First-principles data

Compound; Symmetry; System; experimental value; Functional; Result
BaCaTaN3; P21/c; -; -; DFT (r2SCAN); volume 17.9 Å3/atom
MgAgSn; #216; -; -; r2SCAN, for the best-conducting or the mean polarisation; lowest plasmon resonance energy (max-conductivity or avg. polarization) 1.95 eV
WMoTe4; #187; -; -; HSE06+D3; heat of formation -0.24 eV atom⁻¹
LuScAl2O6; #26; -; -; DFT (r2SCAN); magnetic moment per atom 0.00 μ_B/atom
B6P; #166; temperature: 300, grain: 20; thermal conductivity 0.38 W/(cm K) (polycrystal, 298 K, impure oligocrystalline sample); hybrid DFT (HSE06); "highest principal lattice thermal conductivity at room temperature from the Peierls–Boltzmann equation with the HSE06 hybrid functional 229.04 W/(m K); average lattice thermal conductivity without isotope scattering at room temperature from the Boltzmann transport equation using HSE06 251.19 W/(m K); fractional four-phonon scattering rate Γ_4/Γ_tot of heat-carrying phonons at room temperature from the HSE06 Boltzmann transport equation (BTE) 0.9 %; mean free path above which phonons carry half of the heat at room temperature (Boltzmann transport, HSE06) 601.8 nm; lattice contribution to the a-axis thermal conductivity at room temperature (HSE06 + BTE) 229.04 W/(m K); bb component of the lattice thermal conductivity tensor at room temperature (BTE with HSE06 force constants) 229.04 W/(m K)"
Fe2CoNi; #225; compare: mixture; -; DFT (LDA); calculated LDA band gap 0.00 eV
Cu3BeTe4; #121; -; -; r2SCAN+rVV10; "D_calc 6.16 g/cc; energy relative to competing phases 47 meV atom⁻¹; energy of cohesion 3.41 eV atom⁻¹; DOS at E_F 0.51 per eV per atom"
Be4WO7; F-43m; temperature: 300; -; DFT (r2SCAN); "LTC in the direction of easiest heat flow at room temperature from the phonon Boltzmann equation at the r2SCAN level 43.21 W/(m K); average LTC at room temperature excluding isotope scattering, from r2SCAN Boltzmann transport calculations 44.09 W/(m K); relative weight of four-phonon processes in the scattering of heat-conducting phonons at room temperature (r2SCAN Boltzmann transport) 3.2 %; phonon MFP at 50% of cumulative κ_L at room temperature from the Boltzmann transport equation with r2SCAN 160.3 nm; r2SCAN phonon thermal conductivity in the a direction at room temperature from Boltzmann transport theory 43.21 W/(m K); b-axis κ_l at room temperature obtained by solving the BTE with the r²SCAN functional 43.21 W/(m K)"
PbV4O9; #85; temperature: 300; -; Boltzmann equation in r2SCAN+U; "mean phonon Γ/ω (r2SCAN+U, 300 K) 1.8 %; wave-like tunneling fraction of the lattice thermal conductivity at room temperature from the Boltzmann transport equation with r2SCAN+U 11.11 %"
Zr2Ta3C4O; #166; -; -; DFT (r2SCAN); heat of formation -1.19 eV atom⁻¹
Ta2B2As; R-3m; -; -; vdW-DF3-opt2; "D_calc 12.32 g/cc; energy relative to competing phases 168 meV atom⁻¹; DOS at E_F 0.34 per eV per atom"
KFePtO4; Pnma; -; -; r2SCAN+U; magnetic moment per atom 0.00 μ_B/atom
NaIrO2; #166; temperature: 300; -; hybrid DFT (HSE06); phonon thermal conductivity along c at room temperature from Boltzmann transport calculations with the HSE06 hybrid functional 5.85 W/(m K)
HgIn; I41md; -; -; DFT (r2SCAN); "photon-energy span of the hyperbolic band 0.00 eV; chroma 1; CIELAB L* 92; a* 0.00; b* value 1; smallest eigenvalue of the plasma frequency tensor 7.20 eV"
Sn6SbAs7; #148; -; -; linear response in LDA; max. Stoner factor 0.24
Cd3Zn5Br16; #5; temperature: 300; -; Boltzmann equation in r2SCAN+rVV10; "mean fractional phonon linewidth ⟨Γ/ω⟩ at room temperature from vdW-corrected r²SCAN 3.9 %; coherence fraction κ_C/(κ_P + κ_C) at room temperature in vdW-corrected r2SCAN 48 %"
RbNa2Bi; #225; -; -; r2SCAN+rVV10; heat of formation -0.51 eV atom⁻¹
L21 Ni2ZnGe; -; spin-orbit: if heavy; -; DFT (r2SCAN); "r2SCAN logarithmically averaged phonon energy ħω_log, with the spin-orbit coupling correction if any 10.3 meV; clean-limit λ_L (r2SCAN, SOC-corrected where applicable) 36 nm; ξ_0 (clean limit, r2SCAN + any SOC correction) 337 nm; relative spread of the superconducting gap over the Fermi surface (r2SCAN, with any SOC correction) 106 %; λ⟨ω²⟩ (r2SCAN, with any SOC correction) 113 meV²"
Hf4C3Cl2; #164; -; -; DFT (r2SCAN); "intermediate principal plasma energy normalized to the largest 1; flat-surface solar absorptance 55 %; visible light transmittance of a film 200 nm thick 0.00 %; plasmonic quality factor −ε_1/ε_2 at 555 nm 0.00; reflectance R at λ = 555 nm 25 %; difference in %R between polarizations (λ = 555 nm) 33 points"
Ti3RuO8; #10; -; -; r2SCAN+U; heat of formation -2.76 eV atom⁻¹
(110)-oriented NaAuS surface; #12; -; -; DFT (r2SCAN); ionisation energy 4.89 eV
Dy14MgZrSe6S18; #5; -; -; DFT (r2SCAN); D_calc 5.42 g/cc
InSbS3; Pnma; -; -; HSEsol; calculated band-gap energy 2.11 eV
cubic antiperovskite Sr3BiN; -; temperature: 900, bands: hse06, carriers: holes, doping: 19; -; phonons at Γ and the response to a field (r2SCAN); "ε_static as supplied to AMSET 29.4; effective POP energy 29 meV"